| compound | system | functional | remark | segregation energy at the most stable site, relative to a substitutional site in bulk NiSi2 (negative = favorable segregation) [eV] |
|---|---|---|---|---|
| silicon substituting for nickel at the Σ5 (210)[001] symmetric tilt grain boundary in fluorite NiSi2 | one antisite per 1.30 nm² of boundary area | r²SCAN | not checked against measurements | -1.57 |